Compound, Case, Theory, Isotropic ¹⁴N hfcc [MHz], Nitrogen-14 anisotropic hyperfine parameter (A∥ − a)/2 [MHz], Quadrupolar coupling constant CQ for nitrogen-14 [MHz], Asymmetry of the EFG tensor, Voronoi atomic spin population ρ [electrons], s-projected spin magnetization within the atom's PAW sphere [electrons]
aluminium nitride, "Hf_Al–O_N, charge -1, spin 1/2, about Cs symmetry, nucleus: N with 4 Al at 1.88 to 1.92 Å, 3.53 Å from the atom with the most spin, mean of 2 alike", HSE06, 14.3, 1.04, 0.21, 0.32, 0.036, 0.005